DFT results

Formula	Case	Functional	Remark	Result
Ru(10-10) with 1.1×10¹⁴ cm⁻² Br adsorbed on the terrace	etch step *RuBr + *Br → RuBr2(g) (the Ru is an adatom, and takes Br from the terrace), 0.92 nm² supercell	RPBE//r2SCAN+rVV10	not checked against measurements; its electronic state is in doubt; r2SCAN+rVV10's magnetism here may be an artefact; the open-shell product is less sure	overall reaction energy to the desorbed products 4.95 eV
unpassivated clean InP(110) surface	reaction Sb (adatom) + P (top layer) → Sb (top layer) + P (adatom) (an adatom's exchange into the top layer), 1.47 nm² supercell	rev-vdW-DF2//r2SCAN+rVV10	not checked against measurements	ΔrE 0.53 eV
fivefold site of GaF3(01-12)	ligand transfer F* + SiCl(CH3)3 → Cl* + SiF(CH3)3, which hands Cl to a top Ga atom (originally bonded to 5 F), 2.01 nm² supercell	ωB97M-V//r2SCAN+rVV10	not checked against measurements; the ligand ends on another atom	ΔE_reaction, most strongly bound state found to noninteracting products 1.56 eV
fluorinated (10-10)-oriented wurtzite ZnO, fluorine areal density 11.9×10¹⁴ cm⁻²	ligand transfer F* + SiF3Cl → Cl* + SiF4, which hands Cl to a top Zn atom (originally bonded to 4 F and 1 O), 1.34 nm² supercell	r2SCAN+rVV10	not checked against measurements; other bonds change too; the surface is metastable, as it has a lower form	ΔE_rxn (separated reactants → adsorbed products, before desorption) -1.05 eV
organosilicate glass (SiCOH) with CH2 as a quarter of its bridges (modelled as Si32C16O48H32)	reaction Si-C + HBr → Si-Br + H-C of one molecule with one Si-C bond, at one 1.84 Å bond picked as typical, with the attacked Si bonded to 3 O and 1 C, and the leaving C to 2 H and 2 Si at angles of 110°, 110° and 110° to the bond	r2SCAN on r2SCAN+rVV10 geometries	the same calculation in r2SCAN+rVV10 missed its lab check on reaction energies; the glass is a bond-switching model	E(product) − E(empty glass) − E(free molecule) 0.67 eV
(0001) surface of α-Al2O3, hydroxylated with 15.3 bridging OH per nm²	reaction O-H* + O-Zn(OH)* → (O)2Zn* + H2O (condensation; following O-H* + ZnMe2 → O-ZnMe* + CH4 and then O-ZnMe* + H2O → O-Zn(OH)* + CH4; the grafted Zn is bonded to one O and two OH of the surface), cell area 1.37 nm²	rev-vdW-DF2//r2SCAN+rVV10	not checked against measurements	reaction energy ΔE with the products at infinite separation 2.12 eV; E_rxn to the separated products, at the best site found 1.09 eV; energy of reaction to the adsorbed products, without desorption 0.90 eV; energy cost of releasing the product molecule from the surface into the gas phase 1.22 eV
glassy Al3O3N	reaction Al-O + HBr → Al-Br + H-O of one molecule with one Al-O bond, cleavage of one typical 1.84 Å bond between the attacked Al (bonded to 4 O, 1 N) and O (bonded to 3 Al, at 95° and 122° to the cleaved bond)	r2SCAN on r2SCAN+rVV10 geometries	the same calculation in r2SCAN+rVV10 missed its lab check on reaction energies; a learned potential made the glass; other bonds change too; the search is unsure in glasses with a metal; the attacked bond doesn't fully break	E(product) − E(empty glass) − E(free molecule) 3.83 eV
dissociation of adsorbed CO into C and O adatoms on Mo(110) with 6.2 preadsorbed I atoms per nm²	supercell area of 1.12 nm²	r2SCAN+rVV10//rev-vdW-DF2	not checked against measurements	surface reaction energy ΔE, each adsorbate in its own cell -1.50 eV
surface reaction CH3OH* → CH3O* + H* over Rh(211) in the presence of 1.7 adsorbed acac groups per nm²	1.78 nm² cell, acac: acetylacetonate	rev-vdW-DF2	not checked against measurements	surface reaction energy ΔE, each adsorbate in its own cell -0.27 eV
Al–F bond cleavage (Al(N(CH3)2)2F* → Al(N(CH3)2)2* + F*) on the Al/Ru termination of RuAl(110)	-	rev-vdW-DF2	this method puts whole depositions too far uphill	surface reaction energy ΔE, each adsorbate in its own cell 1.07 eV
glassy GeSe	reaction Ge-Ge + H2O → Ge-OH + H-Ge of one molecule with one Ge-Ge bond, for a typical Ge–Ge bond of 2.5 Å, with 2 Se and 2 Ge neighbors on the attacked atom and 2 Se and 2 Ge on the leaving atom, whose other bonds make angles of 92°, 99° and 144° with this bond	r2SCAN+rVV10	this method missed its lab check on reaction energies; a learned potential made the glass	E(product) − E(empty glass) − E(free molecule) 0.67 eV
hydroxylated monoclinic HfO2(-111) surface with terminal and bridging OH densities of 2.3 and 2.3 nm⁻², respectively	reaction O-H* + WF6 → O-WF5* + HF (first ligand exchange), 1.31 nm² supercell	RPBE//r2SCAN+rVV10	not checked against measurements; a surface atom is also pulled from its site; other bonds change too	energy of the separated products relative to the separated reactants -0.65 eV
reaction SiH3Cl* → SiH3* + Cl* on Si-terminated CoSi2(111) precovered with 3.6 CO per nm²	supercell area of 1.12 nm²	r2SCAN+rVV10//rev-vdW-DF2	not checked against measurements	surface reaction energy ΔE, each adsorbate in its own cell -0.52 eV
glassy MgSiO3	reaction Mg-O + NH3 → Mg-NH2 + H-O of one molecule with one Mg-O bond, one representative site: d(Mg–O) = 2.19 Å, attacked Mg neighbors 6 O, leaving O neighbors 1 Si + 3 Mg, ∠Mg–O–X = 90°, 90°, 99° from this bond	r2SCAN+rVV10	this method missed its lab check on reaction energies; a learned potential made the glass; other bonds change too; the search is unsure in glasses with a metal	E(product) − E(empty glass) − E(free molecule) 1.19 eV
O*-mediated conversion of methylcyclopentadienyl (MeCp*) to cyclo[C(CH2)CHCHCHCH]* with formation of OH*, on Ir(100)	-	RPBE//rev-vdW-DF2	not checked against measurements	surface reaction energy ΔE, each adsorbate in its own cell -0.37 eV
reaction Al(CH3)2ClI(a) + Cu(a) → Al(CH3)ClI(a) + Cu(CH3)(a) on Al/Cu-terminated (101) θ-CuAl2	-	r2SCAN+rVV10//rev-vdW-DF2	this method puts whole depositions too far uphill	surface reaction energy ΔE, each adsorbate in its own cell -0.29 eV
amorphous SiO2 with 4.1 OH/nm²	reaction O-H* + O-ZnCl* → (O)2Zn* + HCl (later ligand exchange; following O-H* + ZnCl2 → O-ZnCl* + HCl; the grafted Zn is bonded to one O and one OH of the surface), 1.45 nm² supercell	rev-vdW-DF2//r2SCAN+rVV10	not checked against measurements; may be largely strain; one patch of a glass that a learned potential made	reaction energy ΔEr to the isolated products 1.87 eV; pre-desorption reaction energy (to adsorbed products) 1.35 eV; E_des (product) 0.52 eV
AlN (0001) face covered with adsorbed hydrogen	reaction GaCl(g) + H* → GaHCl* (insertion in a surface bond) at a surface Al atom, H on 3 of every 4 surface atoms, 1.00 nm² slab cell	ωB97M-V//r2SCAN+rVV10	not checked against measurements; other bonds change too	E(product) − E(separated reactants) -2.27 eV
*HfHF → *HfF + *H on the Hf/N-terminated HfN(100) facet	-	RPBE//rev-vdW-DF2	this method puts whole depositions too far uphill	surface reaction energy ΔE, each adsorbate in its own cell 0.57 eV
(110) MgF2	ligand transfer F* + GeCl4 → Cl* + GeFCl3, which hands Cl to a top Mg atom (originally bonded to 5 F), 1.58 nm² supercell	ωB97M-V//r2SCAN+rVV10	not checked against measurements; the ligand ends on another atom	ΔE (separated reactants → separated products) 0.42 eV
(2×1)-reconstructed Si0.5Ge0.5(100) surface with each dimer atom terminated by one chlorine atom	etch step (*Si)GeCl3 + Cl2(g) → *SiCl + GeCl4(g) (Cl2 breaking the last Ge-Si back bond; once the site has reacted with 2 Cl2), at the Ge that starts bonded to Cl at 2.18, Cl at 2.18, Cl at 2.19, Cl at 2.77 and Si at 2.53 Å, whose 2.53 Å bond breaks, 1.22 nm² cell	r2SCAN+rVV10	not checked against measurements; includes the strain of a crowded layer; may include the relief of strain in an etched pit; one random arrangement of the alloy	ΔE_rxn with reactants and products at infinite separation -3.83 eV
reaction Co(tmeda)(CH3)Cl* + H* → Co(tmeda)Cl* + CH4* on Al/Co-terminated CoAl(110)	tmeda: tetramethylethylenediamine	rev-vdW-DF2	this method puts whole depositions too far uphill	surface reaction energy ΔE, each adsorbate in its own cell -0.31 eV
InGaZnO4 (amorphous, clean surface)	etch step (*Br)(*O)2ZnBr → the surface without it + ZnBr2(g) (ZnBr2 leaving; once the site has reacted with 2 HBr), at the Zn that starts bonded to O at 1.92, O at 2.03, Br at 2.33 and Br at 2.63 Å, whose 1.92 Å bond breaks, whose 2.03 Å bond breaks, 1.16 nm² cell	HSE06-D3(BJ)//r2SCAN+rVV10	not checked against measurements; one patch of a glass that a learned potential made; other bonds change too	energy of reaction to form the isolated products 2.23 eV; energy required to desorb the volatile reaction product 1.71 eV
the reaction CH3CH(C)NCHCNC(CH2)CH2* → CH3CH(C)NCHCNC(CH)CH2* + H* on Ni(111)	-	r2SCAN+rVV10//rev-vdW-DF2	not checked against measurements	surface reaction energy ΔE, each adsorbate in its own cell 0.51 eV
surface decomposition of CH2CHCC* to CHCHCC* + H* on the Al termination of Ni2Al3(10-11)	-	r2SCAN+rVV10//rev-vdW-DF2	not checked against measurements	surface reaction energy ΔE, each adsorbate in its own cell 0.30 eV
reaction Al(CH3CH(CH2)CH3)2(hfac)* → Al(CH3CH(CH2)CH3)(hfac)* + CH3CH(CH2)CH3* on Al/Cu-terminated η2-CuAl(001) (axes b < c < a)	hfac: hexafluoroacetylacetonate	r2SCAN+rVV10//rev-vdW-DF2	this method puts whole depositions too far uphill	surface reaction energy ΔE, each adsorbate in its own cell -0.77 eV
(001)-(2×1) surface of Ge, clean away from the reaction site	reaction BCl* → B* + Cl* (decomposition of an adsorbed fragment; the group's Cl moves to a surface Ge atom that is two bonds from its site) bridging the two atoms of one dimer (Ge and Ge), 2.56 nm² supercell	RPBE//r2SCAN+rVV10	not checked against measurements	ΔrE 0.09 eV
cleavage of the AlH–dmap bond of adsorbed AlH(dmap) on the Al-terminated (100) surface of NiAl	dmap: 1-dimethylamino-2-propoxide	RPBE//rev-vdW-DF2	this method puts whole depositions too far uphill	surface reaction energy ΔE, each adsorbate in its own cell -0.05 eV
Si(100)(2×1)-F, one F atop each dimer atom	etch step (*Ge)2(*SiF)SiF + F(g) → (*Ge)(*SiF)SiF2 + *Ge• (F• breaking the Si-Ge back bond, from the Si side; Ge in place of two of the site's Si neighbours), 1.18 nm² supercell	rev-vdW-DF2//r2SCAN+rVV10	not checked against measurements; its electronic state is in doubt	energy of the product relative to the separated reactants -4.07 eV
amorphous GeS2	reaction Ge-S + H2S → Ge-SH + H-S of one molecule with one Ge-S bond, mean over 3 typical bonds	rev-vdW-DF2 on r2SCAN+rVV10 geometries	the same calculation in r2SCAN+rVV10 missed its lab check on reaction energies; a learned potential made the glass	E(product) − E(empty glass) − E(free molecule) 0.29 eV
reaction ZrCp2Cl* → ZrCp2* + Cl* on Al-terminated D023-ZrAl3(110)	-	RPBE//rev-vdW-DF2	this method puts whole depositions too far uphill	surface reaction energy ΔE, each adsorbate in its own cell 0.33 eV
hydrogen loss from adsorbed CH2CHCH (CH2CHCH* → CHCHCH* + H*) on the Si/Ti-terminated C54-TiSi2(131) slab with bulk axes a < b < c	-	r2SCAN+rVV10//rev-vdW-DF2	not checked against measurements	surface reaction energy ΔE, each adsorbate in its own cell 0.13 eV